Simulation summary

compound  symmetry  functional  K_0 [GPa]
Ba4 Hf2 Nb4 O13  I4/mmm, tetragonal  r2SCAN  162